PET-OMAD-S+D3(BJ) (machine-learned potential) run on ε-InSe, -2.4% biaxial strain in the (0001) plane, other dimensions held finished: lowest optical phonon at the zone centre (negative if imaginary) = 20.98 cm⁻¹
r2SCAN+D3(BJ) run on Y3Sc4GaN8 (space group Pmmm) finished: lowest optical phonon at the zone centre (negative if imaginary) = 16.04 cm⁻¹